Calculated properties

Formula & Symmetry & Method & Result \\
\hline
MnRuZn$_{2}$ & P4/mmm & DFT-r2SCAN & minimum Mn–Ru interatomic distance 2.67 Å; smallest zinc–zinc separation d$_{min}$ 2.67 Å \\
Ca$_{3}$GdTi$_{4}$O$_{12}$ & Pm & r²SCAN+U & minimum Ti–O interatomic distance 1.95 Å; minimum Gd–O interatomic distance 2.31 Å; minimum Ca–O interatomic distance 2.33 Å \\
Fr$_{2}$GeF$_{6}$ & P-3m1 & DFT-r2SCAN & minimum Ge–F interatomic distance 1.81 Å; minimum Fr–F interatomic distance 3.19 Å \\
TaPd$_{6}$Sb & P4/mmm & DFT-r2SCAN & smallest palladium–palladium separation d$_{min}$ 2.74 Å; minimum Ta–Pd interatomic distance 2.74 Å; minimum Pd–Sb interatomic distance 2.81 Å \\
Pd$_{3}$Cu$_{3}$Zn$_{2}$ & Pmmm & DFT-r2SCAN & smallest copper–copper separation d$_{min}$ 2.56 Å; minimum Pd–Zn interatomic distance 2.59 Å; minimum Pd–Cu interatomic distance 2.60 Å \\
Cu6AuSi & P-6m2 & DFT-r2SCAN & smallest copper–copper separation d$_{min}$ 2.51 Å; minimum Cu–Si interatomic distance 2.58 Å; minimum Cu–Au interatomic distance 2.60 Å \\
MgTi$_{2}$(PO$_{4}$)$_{3}$ & R-3c & r²SCAN+U & minimum P–O interatomic distance 1.53 Å; minimum Ti–O interatomic distance 1.91 Å; minimum Mg–O interatomic distance 2.15 Å \\
KGa$_{2}$Cl$_{7}$ & Pna2$_{1}$ & r²SCAN+rVV10 & minimum Ga–Cl interatomic distance 2.15 Å; minimum K–Cl interatomic distance 3.17 Å \\